First-principles data

| Crystal | System | Theory | Remark | 0 K thermochemical limit for the reaction [eV] |
|---|---|---|---|---|
| the gas-phase dissociative ionization e⁻ + ZnPh2 → ZnPh + Ph⁺ + 2 e⁻ | - | B2GP-PLYP-D3(BJ)//ωB97X-D3(BJ) | not checked against measurements | 11.77 |
| gas-phase electron-impact dissociative ionization IrI2 + e⁻ → I⁺ + IrI + 2e⁻ | - | B2GP-PLYP-D3(BJ)//ωB97X-D3(BJ) | not checked against measurements; includes a large, rough spin-orbit shift | 13.07 |
| ion-pair production in the gas phase (e + SbH2(SiH3) → SiH3⁺ + SbH2⁻ + e) | - | PBE0-D3(BJ)//ωB97X-D3(BJ) | not checked against measurements | 9.36 |
| gas-phase dissociative electron attachment e⁻ + TeEtCl → TeCl⁻ + C2H5 | - | r2SCAN-D4//ωB97X-D3(BJ) | not checked against measurements | -0.27 |
| gas-phase dissociative electron attachment e⁻ + MoO2(acac)2 → MoO(acac)2 + O⁻ | acac: acetylacetonato | B2GP-PLYP-D3(BJ)//ωB97X-D3(BJ) | not checked against measurements | 4.36 |
| gas-phase electron-impact dissociative ionization C2F5CN + e⁻ → F⁺ + CF3CFCN + 2e⁻ | parent molecule: pentafluoropropionitrile | ωB97M-V//ωB97X-D3(BJ) | - | 21.97 |
| dissociative electron capture by gaseous CrI2 to give CrI⁻ and atomic iodine | - | r2SCAN-D4//ωB97X-D3(BJ) | not checked against measurements; a ground state's spin is unsure | 1.09 |
| the gas-phase dissociative electron attachment e⁻ + AlCl2(PH3) → AlCl(PH3) + Cl⁻ | - | r2SCAN-D4//ωB97X-D3(BJ) | not checked against measurements | 0.22 |
| gas-phase dissociative electron attachment e⁻ + TiCpBr → TiCp⁻ + Br | - | PBE0-D3(BJ)//ωB97X-D3(BJ) | not checked against measurements; a ground state's spin is unsure | 4.51 |
| gas-phase dissociative electron attachment e⁻ + GeMeEt → GeEt + CH3⁻ | - | ωB97M-V//ωB97X-D3(BJ) | not checked against measurements | 2.68 |
| gas-phase ion-pair formation e⁻ + ZnMe(SMe) → Zn(SMe)⁺ + CH3⁻ + e⁻ | - | ωB97M-V//ωB97X-D3(BJ) | not checked against measurements | 10.84 |
| gas-phase electron-impact dissociative ionization e + SnHBr2 → SnBr2⁺ + H + 2e | - | B2GP-PLYP-D3(BJ)//ωB97X-D3(BJ) | not checked against measurements | 10.43 |
| reaction RuFCl2(g) + e⁻ → RuCl2⁺(g) + F⁻(g) + e⁻ | - | CCSD(T)//ωB97X-D3(BJ) | not checked against measurements | 9.70 |
| e + GaH(PH3) → PH3 + GaH+ + 2e (dissociative ionization, gas phase) | - | ωB97M-V//ωB97X-D3(BJ) | not checked against measurements | 8.63 |
| electron-impact polar dissociation of CrBr gas to Br⁻ + Cr⁺ | - | B2GP-PLYP-D3(BJ)//ωB97X-D3(BJ) | not checked against measurements | 6.85 |
| gas-phase dissociative electron attachment e⁻ + Me-amd → CH3NC(CH3)NCH2 + H⁻ | parent molecule: the neutral radical of the N,N'-dimethylacetamidinato ligand | PBE0-D3(BJ)//ωB97X-D3(BJ) | not checked against measurements | 1.29 |
| the gas-phase dissociative ionization e⁻ + GeCl2(OtBu) → GeCl2⁺ + OtBu + 2 e⁻ | - | r2SCAN-D4//ωB97X-D3(BJ) | not checked against measurements | 11.79 |
| the gas-phase dissociative electron attachment e⁻ + AsI2 → AsI + I⁻ | - | r2SCAN-D4//ωB97X-D3(BJ) | not checked against measurements | -0.95 |
| gas-phase dissociative ionization e⁻ + Si(OMe)3(StBu) → Si(OMe)2(StBu) + OCH3⁺ (rearranged) + 2 e⁻ | - | r2SCAN-D4//ωB97X-D3(BJ) | not checked against measurements | 12.25 |
| the gas-phase dissociative ionization e⁻ + NiCl(NH2) → Ni(NH2) + Cl⁺ + 2 e⁻ | - | B2GP-PLYP-D3(BJ)//ωB97X-D3(BJ) | not checked against measurements; spin-contaminated; an electronic state is unsure | 17.54 |
| reaction MgBr2(g) + e⁻ → MgBr⁺(g) + Br⁻(g) + e⁻ | - | CCSD(T)//ωB97X-D3(BJ) | not checked against measurements | 8.45 |
| the gas-phase dissociative ionization e⁻ + HONO → N(OH)⁺ + O + 2 e⁻ | parent molecule: nitrous acid | ωB97M-V//ωB97X-D3(BJ) | - | 15.23 |
| gas-phase dissociative ionization e⁻ + Mo(allyl)3 → Mo(allyl)2⁺ + allyl + 2 e⁻ | - | r2SCAN-D4//ωB97X-D3(BJ) | not checked against measurements | 8.69 |
| the gas-phase dissociative electron attachment e⁻ + SnMe(OMe) → Sn(OMe)⁻ + CH3 | - | CCSD(T)//ωB97X-D3(BJ) | not checked against measurements | 1.53 |
| ion-pair production in the gas phase (e + SnF4(NH3) → NH3⁺ + SnF4⁻ + e) | - | r2SCAN-D4//ωB97X-D3(BJ) | not checked against measurements | 8.61 |
| gas-phase dissociative ionization e⁻ + WCl5(SMe) → WCl4(SMe) + Cl⁺ + 2 e⁻ | - | B2GP-PLYP-D3(BJ)//ωB97X-D3(BJ) | not checked against measurements | 14.98 |
| dissociative electron capture by gaseous WBr2 to give WBr⁻ and atomic bromine | - | PBE0-D3(BJ)//ωB97X-D3(BJ) | not checked against measurements; includes a large, rough spin-orbit shift; a ground state's spin is unsure | 2.48 |
| the gas-phase dissociative electron attachment e⁻ + HfO(OH) → HfO + OH⁻ | - | B2GP-PLYP-D3(BJ)//ωB97X-D3(BJ) | not checked against measurements | 2.96 |
| gas-phase dissociative ionization e⁻ + Sn(O)Me2 → SnMe2 + O⁺ + 2 e⁻ | - | CCSD(T)//ωB97X-D3(BJ) | not checked against measurements | 17.22 |
| gas-phase dissociative electron attachment e⁻ + Si(OH)(OMe)3 → Si(OH)(OMe)2 + OCH3⁻ | - | ωB97M-V//ωB97X-D3(BJ) | not checked against measurements | 3.88 |
| dissociative attachment of a free electron to an isolated SiI molecule producing Si and I⁻ | - | CCSD(T)//ωB97X-D3(BJ) | not checked against measurements | 0.01 |
| reaction RuO3F2(g) + e⁻ → RuO2F2(g) + O⁻(g) | - | PBE0-D3(BJ)//ωB97X-D3(BJ) | not checked against measurements | 0.47 |